## AlCoHf in P-62m, (10-10) surface, 17.7 Å film
r2SCAN+rVV10 results
surface energy γ: 2.7 J/m²

## SbTi3 in Pm-3m, (111) surface, 9.5 Å film
rMS-RPBEl results
remark: doubtful: it includes the strain energy of another functional's geometry
surface energy γ: 1.4 J/m²

## Al5Co2Ir2Ni in P2/m, (110) surface, 10.6 Å film
BEEF-vdW results
remark: doubtful: it includes the strain energy of another functional's geometry
surface energy γ: 2.6 J/m²

## Ru2Si in C2/m, (100) surface, 19.4 Å film
HSE06 hybrid DFT results
remark: doubtful: it includes the strain energy of another functional's geometry
surface energy γ: 3.0 J/m²

## Cu2NiRh in R-3m, (11-20) surface, 5.1 Å film
PET-OMat-S (machine-learned potential) results
surface energy γ: 2.1 J/m²

## PtTe4Y5 in I4/mmm, (110) surface, 6.0 Å film
PET-OMat-S (machine-learned potential) results
surface energy γ: 0.4 J/m²

## CuRhTi in I4mm, (110) surface, 6.7 Å film
PET-OMat-S (machine-learned potential) results
surface energy γ: 1.7 J/m²

## BeCu2Br4 in I-42m, (100) surface, 11.2 Å film
SCAN+rVV10 results
remark: doubtful: it includes the strain energy of another functional's geometry
surface energy γ: 0.2 J/m²

## ordered GaP0.4Sb0.6 in Imm2, (100) surface, 4.1 Å film
r2SCAN+SOC results
remark: doubtful: it includes the strain energy of another functional's geometry
surface energy γ: 0.5 J/m²

## NaO3 (sodium ozonide) in Imm2, (100) surface, 9.3 Å film
DFT-LDA results
remark: doubtful: it includes the strain energy of another functional's geometry
surface energy γ: 0.3 J/m²

## AlBaCu2 in R-3m, (10-10) surface, 6.2 Å film
DFT (PBEsol) results
surface energy γ: 1.1 J/m²

## Al3CoSc2 in P63/mmc, (10-10) surface, 13.6 Å film
HSE06 hybrid DFT results
remark: doubtful: it includes the strain energy of another functional's geometry
surface energy γ: 1.5 J/m²

## AgCuLa2 in P4/mmm, (110) surface, 13.1 Å film
WC results
remark: doubtful: it includes the strain energy of another functional's geometry
surface energy γ: 0.9 J/m²

## Ag4Zn3 in I4/mmm, (100) surface, 7.6 Å film
DFT (PBEsol) results
surface energy γ: 1.2 J/m²

## Ti2Ni in I4/mmm, (001) surface, 14.4 Å film
PBEsol+SOC results
remark: doubtful: it includes the strain energy of another functional's geometry
surface energy γ: 2.6 J/m²

## Fr5Br4I in Immm, (100) surface, 7.9 Å film
HSEsol results
remark: doubtful: it includes the strain energy of another functional's geometry
surface energy γ: 0.2 J/m²

## Ge2InKO6 in C2/c, (001) surface, 8.2 Å film
HISS results
remark: doubtful: it includes the strain energy of another functional's geometry
surface energy γ: 1.3 J/m²

## B2CRh2Y in I4/mmm, (100) surface, 9.4 Å film
DFT-LDA results
remark: doubtful: it includes the strain energy of another functional's geometry
surface energy γ: 2.3 J/m²

## Cs2I6Th in P-3m1, (0001) surface, 6.8 Å film
r2SCAN meta-GGA results
surface energy γ: 0.0 J/m²

## Ru5YZr4 in P4/mmm, (110) surface, 6.9 Å film
DFT (PBEsol) results
surface energy γ: 2.3 J/m²

## Sc3AuO6 in P-1, (100) surface, 9.6 Å film
r2SCAN meta-GGA results
surface energy γ: 1.5 J/m²

## BaIn2Ir in Cmcm, (001) surface, 4.0 Å film
BEEF-vdW results
remark: doubtful: it includes the strain energy of another functional's geometry
surface energy γ: 0.7 J/m²

## Co5Cu2 in R-3m, (11-20) surface, 3.7 Å film
DFT (PBEsol) results
surface energy γ: 2.6 J/m²

## GeNiV in P21/m, (001) surface, 20.1 Å film
HSE06 hybrid DFT results
remark: doubtful: it includes the strain energy of another functional's geometry
surface energy γ: 3.1 J/m²

## ZnTe in P63mc, (10-10) surface, 7.4 Å film
DFT (PBEsol) results
surface energy γ: 0.4 J/m²
expt.: ZnTe (F-43m): surface energy = 0.56 J/m² ((110) face, fracture energy, fracture experiments)

## Ni4Al in Imma, (001) surface, 17.8 Å film
optPBE-vdW results
remark: doubtful: it includes the strain energy of another functional's geometry
surface energy γ: 2.1 J/m²

## Y2Co3Ge in P63/mmc, (10-10) surface, 4.5 Å film
DFT (PBEsol) results
surface energy γ: 1.6 J/m²

## MgYPd in P-62m, (10-10) surface, 19.2 Å film
DFT (PBEsol) results
surface energy γ: 1.3 J/m²

## Fe2Co2Al7 in C2/m, (010) surface, 7.4 Å film
r2SCAN meta-GGA results
remark: doubtful
surface energy γ: 2.1 J/m²

## L21 InNi2U, (110) surface, 4.5 Å film
r2SCAN meta-GGA results
remark: doubtful: the reference from which the result counts may be unsound
surface energy γ: 0.9 J/m²

## LaVO4 (lanthanum vanadate) in I41/a, (001) surface, 5.9 Å film
DFT-LDA results
remark: doubtful: it includes the strain energy of another functional's geometry
surface energy γ: 0.8 J/m²

## NiTi4Zn in P4/mmm, (110) surface, 4.2 Å film
DFT (PBEsol) results
surface energy γ: 2.0 J/m²